Crystal, Symmetry, System, Method, Remark, Result
Mg2Rh, No. 139, -, r²SCAN+rVV10, -, shear modulus 49 GPa; elastic modulus (E) 120 GPa
AgAlP2S6, C2, -, r²SCAN+rVV10, -, shear modulus 20 GPa; elastic modulus (E) 51 GPa
VPd15B8, No. 8, dilute limit of V doping, DFT (LDA), -, solution energy E_sol of the solute 0.81 eV; dopant solution enthalpy ΔH_sol at the solid solubility limit 2.98 eV; volume change per dopant atom -0.5 Å^3; E_b (solute–vacancy) 0.28 eV
Zr5Si3N(11-22) surface, No. 193, -, the study of adsorption in HSE06 (starting from r²SCAN's structures), -, DFT-HSE06 adsorption energy of atomic oxygen -2.615 eV
Hf6C5O, C2/m, "(111) surface, sites: 1", "RPA, on RPBE's structures", -, adsorption energy ΔE_ads of F at the random-phase approximation (RPA) level -2.69 eV
BaCaCu, No. 63, -, r²SCAN+rVV10, the magnetic order is undecided, magnetization M 0.04 Bohr magnetons per atom
CdGa4Sb4S(11-20) surface, No. 160, -, r²SCAN+rVV10, -, EA (semi-local DFT) 4.13 eV; semilocal ionisation potential IP = E_vac − E_V 4.63 eV
NaTaN2, No. 166, start: r²SCAN, GW (G₀W₀@r²SCAN), -, calculated electronic band gap 2.30 eV
Na2MnO3, C2/m, -, r²SCAN+U, -, ΔH_f -1.94 eV atom⁻¹
SrNi2Sb2, No. 139, non-spin-polarized, r²SCAN+rVV10, -, ρ 7.11 g/cc; cohesive energy (E_coh) 4.04 eV atom⁻¹; density of states at the Fermi level 0.457 per eV per atom
Ni5B2(311) surface, No. 15, non-spin-polarized, RPBE, -, E_surf 2.04 J/m²
Heusler Co2FeSn, -, -, DFT (r2SCAN), -, average energy of a set of vacancies 0.67 eV
Ca3ZnV4(PO4)8, No. 12, -, r²SCAN+U, -, ΔH_f -2.66 eV atom⁻¹
LaSbS3, No. 14, -, hybrid DFT (HSE06), -, calculated electronic band gap 2.40 eV
Li2AlBO4, No. 82, -, DFT (r2SCAN), -, bulk elastic modulus 128 GPa
TiSnS3(101) surface, No. 62, -, r²SCAN+rVV10, -, E_surf 0.32 J/m²